| Crystal | Space group | System | Functional | Vibrational energy ħω of P in the fixed host (lowest of three modes) [meV] | Vibrational energy ħω of P in the fixed host (middle of three modes) [meV] | Vibrational energy ħω of P in the fixed host (highest of three modes) [meV] |
|---|---|---|---|---|---|---|
| TaN (tantalum mononitride) | P-6m2 | P trapped at a vacancy of Ta, P adjacent to 2 N | DFT (r2SCAN) | 22 | 31 | 37 |